Calculated properties

An aluminum–boron defect pair (AlSi–BSi) in β-Si3N4 (charge -1, spin 1/2, about Cs symmetry, nucleus: Si with 4 N at 1.73 to 1.74 Å, 3.39 Å from the atom with the most spin, mean of 2 alike) was studied in HSE06 (remark: the isotropic part lacks core polarization), where its ²⁹Si principal hyperfine coupling constant (smallest in magnitude) equals 1.75 MHz, its intermediate-magnitude principal value of the ²⁹Si hyperfine tensor equals 3.16 MHz and its largest-magnitude principal value of the ²⁹Si hyperfine tensor equals 3.25 MHz.